Calculated properties

## La2Pt4Al3Si in P-4m2
r2SCAN results
perceptual lightness L*: 75
CIELAB a*: 3
color parameter b*: 0.00
chroma C*: 3

## C₁₄H₁₈N₂OS in No. 2
r2SCAN+rVV10 results
electron effective mass at 12° from [1−10]: 3.2 m₀
conduction-band effective mass at 15° from the c axis: 7.2 m₀
electron effective mass at 16° from [110]: 15 m₀

## Rh₃BiTe in No. 26
r2SCAN results
absorptive part of the interband relative permittivity at 0.5 eV: 36
absorptive part of the interband relative permittivity at 0.75 eV: 32
absorptive part of the interband relative permittivity at 1 eV: 38
absorptive part of the interband relative permittivity at 1.25 eV: 35
absorptive part of the interband relative permittivity at 1.5 eV: 28
absorptive part of the interband relative permittivity at 2 eV: 25

## SrAu7In2Si2 in C2/m
r2SCAN results
closest Au–Si contact distance: 2.40 Å
closest Au–In contact distance: 2.67 Å
closest Sr–Si contact distance: 3.29 Å

## Ti3As in P42/n
r2SCAN results
bulk elastic modulus: 139 GPa

## Ti4Nb4Mo in I4/mmm
r2SCAN results
intraband plasma frequency: 3.96 eV
root-mean-square Fermi velocity: 2.69 ×10⁵ m/s
bulk resistivity × electron mean free path: 9.10 ×10⁻¹⁶ Ω m²
smallest intraband plasma frequency: 2.90 eV
largest principal value of ωp: 5.50 eV
resistivity scaling figure of merit ρλ for the best axis: 4.87 ×10⁻¹⁶ Ω m²

## Rb₅NbS₄F₂ in No. 38
r2SCAN+rVV10 results
E_hull: 67 meV atom⁻¹
cohesive energy: 3.97 eV atom⁻¹
ρ: 3.03 g cm⁻³

## Rb₂Np₃RuO₁₂ in No. 166
r2SCAN results
formation energy from the elements: -2.56 eV atom⁻¹

## RbCu2Br2Cl in Cmcm
r2SCAN+rVV10 results
avg. Bader vol. (Rb): 27.8 Å³
avg. Bader vol. (Cu): 14.2 Å³
avg. Bader vol. (Br): 36.3 Å³
avg. Bader vol. (Cl): 25.6 Å³

## MgPtAuIn in F-43m
r2SCAN results
closest Mg–Au contact distance: 2.83 Å
closest Mg–Pt contact distance: 2.83 Å
closest Pt–In contact distance: 2.83 Å

## CaLa6Mg5 in Cmmm
r2SCAN results
N_3d(EF) of Ca in states/(eV·Ca atom): 0.48
N_5d(EF) of La in states/(eV·La atom): 1.50
N_4f(EF) of La in states/(eV·La atom): 0.12

## Cs₂Ag₂NpSe₄ in No. 12
HSE06 results
theoretical band gap: 1.43 eV

## LiScNpS4 in Imma
r2SCAN results
electron effective mass me* along the b direction: 5.5 m₀
c-axis electron effective mass: 12 m₀
electron effective mass along a: 25 m₀

## Tl₄PbSe₃ in No. 130
r2SCAN+rVV10 results
avg. Bader charge (Tl): 0.45 e
avg. Bader charge (Pb): 0.88 e
avg. Bader charge (Se): -0.90 e

## YTiSi₂O₇ in No. 5
r2SCAN+U shifted to the HSE06 gap results
refractive index at 589 nm normal to the ab plane: 1.76
refractive index n along [010] at λ = 589 nm: 1.79
refractive index na at 589 nm: 1.82

## C4H8N2O6U in C2/c
r2SCAN+rVV10 results
elastic stiffness constant C44: 12.8 GPa
elastic stiffness constant C55: 20.2 GPa
elastic stiffness constant C66: 5.7 GPa
elastic stiffness constant C15: -3.1 GPa
elastic stiffness constant C25: -5.9 GPa
elastic stiffness constant C35: -11.8 GPa

## Cs₂NaYSb₂ in No. 72
r2SCAN+rVV10 shifted to the HSE06 gap results
refractive index na at 589 nm: 2.94
refractive index n along [010] at λ = 589 nm: 2.95
refractive index along the c axis at 589 nm: 3.64

## AcCr₃(BO₃)₄ in No. 155
r2SCAN+U results
closest B–O contact distance: 1.36 Å
closest Cr–O contact distance: 1.93 Å
closest Ac–O contact distance: 2.49 Å

## Hf₂GeSb₃ in No. 115
r2SCAN results
modulus of elasticity in shear: 49.9 GPa
elastic modulus (E): 128 GPa
lateral contraction ratio ν: 0.29
ρ: 9.87 g cm⁻³
B: 99.6 GPa
universal anisotropy index A^U: 1.1

## Zr5Si3 in I4/mcm
r2SCAN results
bulk elastic modulus: 133 GPa

## MoRhPdPt in P4mm
r2SCAN results
N_4d(EF) of Mo in states/(eV·Mo atom): 0.84
N_4d(EF) of Rh in states/(eV·Rh atom): 0.77
N_4d(EF) of Pd in states/(eV·Pd atom): 0.59
N_5d(EF) of Pt in states/(eV·Pt atom): 0.48

## YCoP in P63/mmc
r2SCAN results
closest Co–P contact distance: 2.21 Å
closest Y–Co contact distance: 2.95 Å
closest Y–P contact distance: 2.97 Å

## Ba₄PI₃ in No. 65
r2SCAN+rVV10 results
Vzz at the P nucleus: -0.68 ×10²¹ V/m²
asymmetry parameter of the electric field gradient at P: 0.37

## CaMg₅Sn₆ in No. 12
r2SCAN results
unscreened plasma energy of the conduction electrons: 5.30 eV
smallest principal value of unscreened ħω_p: 2.14 eV
lowest plasmon excitation energy: 12.67 eV
solar absorptance at zero transmittance: 33 %
visible light transmittance of a 10 nm film: 16 %
hyperbolic bandwidth: 0.65 eV